formula, space group, system, theory, remark, result
inverse Heusler Fe2CoAl, -, "(110) facet, 9.9 Å thick layer", HISS, doubtful: it includes the strain energy of another functional's geometry, surface energy 1.06 J/m2
tetragonal Ba1 Li2 Si1 Te4, "I-42m, tetragonal", "(100) facet, 3.7 Å thick layer", LDA, doubtful: it includes the strain energy of another functional's geometry, surface energy 0.41 J/m2
hcp Ru, P63/mmc, "Ag substituting for Ru, 2.78% Ag", r2SCAN, -, lattice constant a 2.706 Å; lattice constant c 4.280 Å; mean distance from the doped site to its 12 nearest neighbours 2.729 Å; change in volume per atom 0.613 %
tetra-auricupride (AuCu), -, "Zn(Cu) center, 1 of 16 replaced", HSE06, -, density of states within about 0.4 eV of the Fermi level 0.242 states/eV per atom
monoclinic Al7 As5 P2, "Cm, monoclinic", "neutral V(As) center (site 4 of 5), simulation box of 42 atoms", r2SCAN, -, net spin moment of the cell 1 μB; largest spin moment on one atom 0.097 μB
monoclinic Cd1 Cu2 Ge1 S3 Te1, "Cm, monoclinic", -, HSE06, -, energy of formation -0.45 eV/atom
cubic Co3 Cr1, "Pm-3m, cubic", -, r2SCAN, -, density of states within about 0.4 eV of the Fermi level 1.120 states/eV per atom; spin polarisation near the Fermi level -13.82 %; largest spin moment on one atom 1.378 μB
monoclinic Pt2 Se4 Te2 V1, "C2/m, monoclinic", "neutral Vac(Te) center, 27 atoms per supercell, pure elements as reference", r2SCAN+D3(BJ), -, defect formation energy 1.93 eV
orthorhombic Ce1 Co1 La1 N1 Ni1, "Imma, orthorhombic", -, SevenNet-l3i5 (machine-learned potential), -, bulk modulus 100 GPa
fluorite-type purple gold, -, "Ag(Au) center, 1 of 8 replaced", r2SCAN, -, substitution energy 1.49 eV
orthorhombic Ca1 Ga1 Si1 Sr1, "Amm2, orthorhombic", "W(Ca) center, 1 of 7 replaced", HSEsol, -, density of states within about 0.4 eV of the Fermi level 0.364 states/eV per atom
NbMoSi, P31m, "Sb substituting for Si (9-fold site), 1 in 9", HSE06, -, density of states within about 0.4 eV of the Fermi level 0.267 states/eV per atom
monoclinic As3 O16 P1 Sc2 V2, "Cm, monoclinic", -, PBEsol, -, net moment 0.17 μB/atom
Y2ScCu3, P4/mmm, -, SOGGA, doubtful: it includes the strain energy of another functional's geometry, energy of formation -0.20 eV/atom
rhombohedral Ba2 Pt1 Si1, "R3m, rhombohedral", "(11-20) facet, 4.3 Å thick layer", HSE06, -, calculated band gap 0.00 eV
Mg4CdTe5, R3m, "neutral Te vacancy (site 1 of 5), 30-atom cell, from the pure elements", LDA, doubtful: it includes the strain energy of another functional's geometry, defect formation energy 3.47 eV
tetragonal Nb6 Pt1 V1, "I4/mmm, tetragonal", "neutral antisite vanadium on the niobium sublattice (next to 12 Nb, 1 Pt and 1 V), 32 atoms per supercell, pure elements as reference", HSE06, doubtful: it includes the strain energy of another functional's geometry, defect formation energy 0.16 eV
orthorhombic P3 Pd1 Si2, "Imm2, orthorhombic", "neutral Si(i) center, 30 atoms per supercell, pure elements as reference", PBEsol, -, defect formation energy 2.10 eV
MgSc3Ru2, P4/mmm, -, rMS-RPBEl, -, density of states within about 0.4 eV of the Fermi level 0.562 states/eV per atom
hexagonal La2 Pd3 Zn6, "P-62m, hexagonal", "(10-10) facet, 6.6 Å thick layer", HISS, doubtful: it includes the strain energy of another functional's geometry, surface energy 1.11 J/m2
La2Pd6P, R-3m, "(0001) surface, 22.6 Å film", PBEsol, -, work function 4.31 eV
monoclinic Cd1 Pb2 Sn1 Te4, "P2/m, monoclinic", "As(Te) center (next to 1 Cd, 3 Pb and 2 Sn), doped with 12.5% arsenic", r2SCAN, -, mean distance from the doped site to its 6 nearest neighbours 3.005 Å
rhombohedral Ba1 Sb2 Th1, "R-3m, rhombohedral", "(11-20) facet, 4.6 Å thick layer", r2SCAN, -, surface energy 0.70 J/m2
ZrSn4S2Se8, P3m1, "neutral Sn vacancy (site 3 of 4), 45-atom cell, from the pure elements", PBEsol, doubtful: it includes the strain energy of another functional's geometry, defect formation energy 4.42 eV
rhombohedral Sr2NH (strontium nitride hydride), "R-3m, rhombohedral", "(11-20) facet, 13.2 Å thick layer", r2SCAN, -, calculated smallest direct gap 1.217 eV
tetragonal Hf2 Ir9 Zr1, "P4/mmm, tetragonal", "Pd(Ir) center (site 3 of 4), doped with 2.78% palladium", MS-PBEl, -, density of states within about 0.4 eV of the Fermi level 0.716 states/eV per atom
monoclinic Nb4 Si3 Ta1, "C2/c, monoclinic", "neutral V(Nb) center, simulation box of 32 atoms", HISS, -, density of states within about 0.4 eV of the Fermi level 0.424 states/eV per atom
cubic Ge1 Mn3, "Fm-3m, cubic", -, HSE06, doubtful, volume 16.1 Å³/atom
tetragonal CoGe2 (cobalt digermanide), "I4/mcm, tetragonal", -, PET-OMat-S (machine-learned potential), -, volume 14.2 Å³/atom
monoclinic Al2 Au5 Zn2, "C2/m, monoclinic", "(110) facet, 8.2 Å thick layer", r2SCAN+SOC, -, density of states within about 0.2 eV of the Fermi level 0.304 states/eV per atom
trigonal ordered MgSe0.5Te0.5, "P3m1, trigonal", "(11-20) facet, 11.0 Å thick layer", HSE06, -, ionization energy 6.36 eV
triclinic Au4 Co1 Cu1 Sn8, "P-1, triclinic", -, PBEsol, -, density of states within about 0.4 eV of the Fermi level 0.420 states/eV per atom; energy of mixing from CoAu2Sn4 and CuAu2Sn4 in the C2/m structure -2.103 meV/atom